rev-vdW-DF2//r2SCAN+rVV10 predicts that the reaction Ti(NMe2)4 → Ti(NMe2)3* + NMe2* (dissociative adsorption) on bare Pt(111) (1.07 nm² cell) (remark: not checked against measurements; its electronic state is in doubt) has an adsorption energy of the reactant before it reacts (negative values mean binding) of -2.80 eV and a reaction energy relative to the separated reactants, product at the best site found of -2.77 eV.

HSE06-D3(BJ)//r2SCAN+rVV10 predicts that the reaction O-AlMeCl* + O → O-AlCl(CH2)* + OH (hydrogen abstraction by a radical; following O-H* + AlMe2Cl → O-AlMeCl* + CH4; the grafted Al is bonded to one O and two OH of the surface) on (0001) surface of α-Al$_{2}$O$_{3}$, hydroxylated with 15.3 bridging OH per nm² (1.37 nm² supercell) (remark: not checked against measurements; no other adsorption site was searched) has a ΔE$_{ads}$ of the pre-reaction complex (negative when bound) of -0.32 eV.